Simulation summary

At the DFT-LDA level, cobalt nickel silicide (Co₃NiSi₈) (#47) shows a formation energy of -0.59 eV per atom. At the DFT (PBEsol) level, a sheet of tin oxide (SnO) (+4% uniaxial strain in its plane, at right angles to a shortest lattice vector) shows an electron affinity of 3.03 eV.